Calculated properties

Be17Zr2 (R-3m), neutral Be vacancy (10-fold site), 38-atom cell, Be-rich by LDA (remark: doubtful: it includes the strain energy of another functional's geometry) → formation energy E_f 2.11 eV
MnCoPdNi (P42/mmc), neutral Mn-on-Co antisite, relative to the pure elements, supercell of 32 atoms by PET-OMat-S (machine-learned potential) → formation energy E_f -0.03 eV
Ca2HgI4 (R-3m), neutral Hg vacancy, 28-atom cell, from the pure elements by MACE-MPA-0 (machine-learned potential) (remark: doubtful: it includes the strain energy of another functional's geometry) → formation energy E_f -0.25 eV
Ta3NbTi2C6 (P3m1), neutral vacant Ti site (site 1 of 2), relative to the pure elements, supercell of 48 atoms by r²SCAN+SOC (remark: doubtful: it includes the strain energy of another functional's geometry) → formation energy E_f 6.60 eV
Pb5S2Se3 (C2/m), neutral Pb-on-S antisite, relative to the pure elements, supercell of 30 atoms by PBEsol → formation energy E_f 3.06 eV
Be2Zn5S4Se3 (R3m), neutral Zn interstitial, relative to the pure elements, supercell of 56 atoms by PET-OMat-S (machine-learned potential) → formation energy E_f 3.11 eV
RbO8 (P4/mmm), neutral O interstitial, oxygen-rich, 36 atoms/cell by r²SCAN+D3(BJ) (remark: doubtful: a missing or small moment may come from starting with too little spin, or none) → formation energy E_f 2.48 eV
Fe3Pt4PdNi4 (Pm), neutral Pt-on-Ni antisite (next to 4 Fe, 2 Ni, 2 Pd and 4 Pt), relative to the pure elements, supercell of 24 atoms by HSE06 (remark: doubtful: it includes the strain energy of another functional's geometry) → formation energy E_f 0.09 eV
In4GaAl3N8 (Cm), neutral vacant In site (site 4 of 4), relative to the pure elements, supercell of 32 atoms by r²SCAN+D4 → formation energy E_f 5.94 eV
magnesium orthogermanate (Fddd), neutral vacant Ge site, relative to the pure elements, supercell of 28 atoms by HSE06 (remark: doubtful: it includes the strain energy of another functional's geometry) → formation energy E_f 11.98 eV
Sr3Pd4Sb4 (Pmmm), neutral Sr interstitial, relative to the pure elements, supercell of 33 atoms by r2SCAN → formation energy E_f 0.99 eV
SrRh6Ge3Si (P-6m2), neutral vacant Rh site (5-fold site), relative to the pure elements, supercell of 33 atoms by SevenNet-l3i5 (machine-learned potential) → formation energy E_f 1.42 eV
ZrIrGa5 (P4/mmm), neutral Ir vacancy, 28-atom cell, from the pure elements by LDA → formation energy E_f 1.75 eV
H2CuSeO5 (P-1), neutral vacant H site (site 2 of 2), relative to the pure elements, supercell of 36 atoms by HSE06 (remark: doubtful: it includes the strain energy of another functional's geometry) → formation energy E_f 3.46 eV
magnesium sulfide (Pmmn), neutral vacant S site (site 1 of 2), sulfur-rich, 72 atoms/cell by SevenNet-l3i5 (machine-learned potential) → formation energy E_f 4.34 eV
YAgCuIn (F-43m), neutral Cu-on-Ag antisite, 32-atom cell, from the pure elements by r2SCAN → formation energy E_f 0.03 eV
Nb2MoRu (P4/mmm), neutral Mo-on-Ru antisite, relative to the pure elements, supercell of 32 atoms by HSE06 (remark: doubtful: it includes the strain energy of another functional's geometry) → formation energy E_f 0.56 eV
Rb2Pt3S4 (Fmmm), neutral interstitial H atom, relative to the pure elements, supercell of 36 atoms by MACE-MPA-0 (machine-learned potential) (remark: doubtful: it relaxed to a cell whose proportions differ from the given one's by over 8%) → formation energy E_f 0.54 eV
Na2Te3Mo3O16 (C2), neutral vacant O site (site 3 of 8), relative to the pure elements, supercell of 24 atoms by r2SCAN → formation energy E_f 2.99 eV
Cd4SSe2Te (Pma2), neutral Te-on-Se antisite (site 1 of 2), relative to the pure elements, supercell of 32 atoms by HSE06 → formation energy E_f 0.46 eV
MgScHfFe (P4mm), neutral Hf-on-Fe antisite, relative to the pure elements, supercell of 32 atoms by r2SCAN → formation energy E_f 1.97 eV
Al6As5Sb (Pmm2), neutral Sb-on-As antisite (site 2 of 3), relative to the pure elements, supercell of 72 atoms by r²SCAN+D3(BJ) → formation energy E_f 0.97 eV
YGaAl6N8 (P-42m), neutral N vacancy (next to 3 Al and 1 Ga), 32-atom cell, from the pure elements by HSE06 (remark: doubtful: it includes the strain energy of another functional's geometry) → formation energy E_f 5.29 eV
Ba2Pt3Ga (Pmm2), neutral vacant Pt site (next to 3 Pt), relative to the pure elements, supercell of 24 atoms by LDA (remark: doubtful: it includes the strain energy of another functional's geometry) → formation energy E_f 1.00 eV